Calculated properties

1. gas-phase dissociative ionization e⁻ + Y(OH)(OEt)2 → Y(OH)(OEt) + OEt⁺ (rearranged) + 2 e⁻: CCSD(T)//ωB97X-D3(BJ) (remark: not checked against measurements) E$_{th}$ (thermochemical, 0 K) 11.15 eV
2. a free-standing (-111) film of 6 cation layers cut from monoclinic (P21/c) Hf0.5Zr0.5O2, Hf and Zr in alternate planes, with 2 H2O taken up on each face, doped with 1 Ge for Hf per 44 Å² cell, dopants in the middle layers: LDA on r2SCAN+rVV10 geometries (remark: not checked against measurements; sensitive to the arrangement of H; its sign can depend on which middle layer the dopants took) dopant-induced change in the vacuum energy difference across the slab (surface with higher E$_{vac}$ before doping minus the opposite surface) 0.02 eV
3. polar orthorhombic (Pca21) ZrO2 with N on 3.12% of the anion sites and compensating vacancies on 1.56% of the O sites, clamped to the polar phase's (111) plane at +2% biaxial strain, in its own lowest orientation, Zr32O61N2 cell: HSE06 on r2SCAN+rVV10 geometries (remark: not checked against measurements) calculated energy band gap (counting any defect levels) 4.58 eV
4. elementary step HI* → H* + I* on the Al-terminated Al$_3$Ta(110) surface bearing 6.5 pre-adsorbed I per nm², 1.4 nm² cell: harmonic transition-state theory on RPBE//rev-vdW-DF2 (remark: the layer has a lower arrangement that the search missed) log10 of the forward rate constant in s⁻¹ at 200 °C -0.4, log10 of the forward rate constant in s⁻¹ at 300 °C 1.8, log10 of the forward rate constant in s⁻¹ at 400 °C 3.4, log10(reaction probability per collision from the gas) at 300 °C, site blocking by the layer ignored -13.5
5. InGaZnO$_4$ (amorphous), O atom (bonded to 1 Ga and 3 Zn; 3.43 Å from the defect) at an O vacancy with one H 3.4 Å away (charge -1; as H on metal; the missing O was bonded to 3 In and 1 Ga; the metals nearest to the vacant site are Ga at 1.5 Å, Zn at 1.9 Å, Ga at 2.2 Å, Zn at 3.2 Å and Ga at 3.3 Å): HSE06 on r2SCAN geometries (remark: such values missed their lab check; a learned potential made the glass; metals trap two of the electrons, and in HSE06 such forms are almost never as stable as charge +1) C_Q(¹⁷O) -2.51 MHz
6. cuprite Cu$_2$O, Zn$_\text{Cu}$ center, net spin 0 μB at charge +1 and 1 μB at charge 0: HISS (remark: such barriers missed their lab check, and real ones can be far lower) Marcus activation energy for hole capture by the defect in charge state 0 1.22 eV
7. cubic Y$_2$O$_3$, Sn$_\text{Y}$ center, charge 0, spin 1/2, on the Y site with 6 O at a mean 2.28 Å, about S6 symmetry, nucleus: Y with 6 O at 2.25 to 2.33 Å, 3.51 Å from the atom with the most spin, mean of 6 alike: DD-PBE0 on HSE06 geometries (remark: this charge is never the stable one; the isotropic part lacks core polarization) isotropic HFCC of ⁸⁹Y -2.70 MHz, ⁸⁹Y uniaxial hyperfine constant (A∥ − a$_{iso}$)/2 -0.10 MHz
8. cubic NbC (Fm$\bar{3}$m, no. 225), vacancy-mediated Pd diffusion, on C's site, paired with a vacancy of C: optB86b-vdW on r2SCAN geometries (remark: not checked against measurements; activation energies built on it missed their lab check) migration barrier in all three dimensions 3.02 eV, E$_{saddle}$,max (solute hops) − E$_{min}$ (solute–vacancy pair) 2.59 eV
9. dissociation of Al(N(CH3)2)Cl2* into AlCl2* and N(CH3)2* on Al-terminated NiAl(100): harmonic transition-state theory on rev-vdW-DF2 (remark: this method missed its lab check on barriers) log10 of the forward rate constant in s⁻¹ at 200 °C 5.0, log10 of the forward rate constant in s⁻¹ at 300 °C 6.6, log10 of the forward rate constant in s⁻¹ at 400 °C 7.7, log10(k$_{rev}$/s⁻¹) at 300 °C, per site at unit coverages 8.3, log10 of the reactive sticking coefficient at 300 °C 0.0
10. amorphous phase of Hf$_2$Si$_2$O$_5$N$_2$, reaction Si-N + H2 → Si-H + H-N of one molecule with one Si-N bond, mean over 3 typical bonds: r2SCAN+rVV10 (remark: barely checked against measurements; a learned potential made the glass; probably about 0.2 eV too low, to judge by coupled cluster on molecules; the search is unsure in glasses with a metal; many such bonds gave no path; at some sites the attacked bond doesn't fully break; at some sites a higher saddle may lie on the way) relative TS energy ΔE$_{TS}$ (w.r.t. the gas-phase reactant and guest-free glass) 2.65 eV, transition-state energy above the molecule's lowest state beside the bond 2.52 eV
11. bare W(110) surface, W atom (bonded to 6 C, and to W of the surface) of intact adsorbed W(CO)6, coverage 0.88 per nm²: r2SCAN on r2SCAN+rVV10 geometries (remark: partly dissociated, with a bond stretched by over 18%; at best metastable, as a reacted form is lower) Bader charge on W in the ground state 1.33 e, atoms-in-molecules (AIM) charge on W with the core vacancy present and its charge counted 0.95 e, extra electrons in the adsorbate's Bader volumes with the core hole relative to the ground state (overestimate of charge transfer) 1.02
12. amorphous In-Zn oxide (In:Zn = 1:2), Zn atom (neighbours O at 1.92, 2.01, 2.14 and 2.25 Å; H at 1.69 Å; nearest metal Zn at 2.80 Å; 1.69 Å from the defect) at an O vacancy holding one H (charge +1; as H on metal; the missing O was bonded to 1 In and 3 Zn; nearest metals Zn at 1.7 Å, Zn at 2.0 Å, Zn at 2.3 Å, In at 2.8 Å and In at 3.1 Å): DFT (r2SCAN) (remark: not checked against measurements; a learned potential made the glass; includes a lasting rearrangement of the glass; without the cell's charged background, about 0.2 eV higher per unit of positive charge; with the core hole its sign may differ) initial-state Zn 1s core-level binding energy shift relative to the Zn average in the defect-free film 0.32 eV, ΔE$_B$(Zn 1s, initial state) with respect to the same site in the defect-free cell 0.48 eV
13. polar orthorhombic (Pca21) Hf0.5Zr0.5O2 with Sr on 6.25% of the cation sites and compensating vacancies on 3.12% of the O sites, (111) film at 0% biaxial strain, one quasi-random Hf15Zr15Sr2O62 cell, uniform polarization reversal with oxygen crossing the cation planes, through Pbcm: DFT (r2SCAN) (remark: the same calculation in r2SCAN+rVV10 missed its lab check; real films switch at far lower fields) intrinsic coercive field for forward switching, from the steepest slope of the energy path 18.1 MV/cm, intrinsic E$_c$ from the steepest slope of the path (backward) 17.5 MV/cm
14. hydroxylated wurtzite ZnO(0001), with 5.6 bridging OH per nm², N atom (in H8NSi3; bonded to 3 Si, and to Zn of the surface) of reacted trisilylamine (split into H8NSi3 (on O and Zn) and H (on Zn)), coverage 0.92 per nm²: r2SCAN+rVV10 (remark: the slab has an unscreened polarization field; other products may be lower) min. N-Si bond distance 1.76 Å, longest N–Si bond length 1.82 Å, d(N–Zn_surf) 2.15 Å, height relative to the topmost heavy atom of the surface before adsorption 0.9 Å
15. hexagonal La2O3 (P-3m1), Cu on La's site, charge +2, spin 1, about C1 symmetry, nucleus: La with 7 O at 2.34 to 2.81 Å, 2.72 Å from the atom with the most spin, mean of 2 alike: hybrid DFT (HSE06) (remark: a lower, rearranged state exists; the isotropic part lacks core polarization) ¹³⁹La Fermi contact hyperfine coupling -6.48 MHz, axial component T of the ¹³⁹La A-tensor (A∥ = a$_{iso}$ + 2T) -0.65 MHz
16. c-BN, Sc$_\text{B}$ center: DD-RSH-CAM (remark: less sure for a partly filled d or f shell) (0/1+) CTL above the VBM 0.21 eV, (0/1+) CTL below the CBM 6.33 eV